Task: estimate the r²SCAN result for the (001) surface of HfVO4 in P21 (9.9 Å film).
Answer: conduction band minimum below the vacuum level 2.82 eV

Task: estimate the r²SCAN result for the (10-10) facet of hexagonal Li3P (14.6-Å-thick slab).
Answer: conduction band minimum below the vacuum level 3.33 eV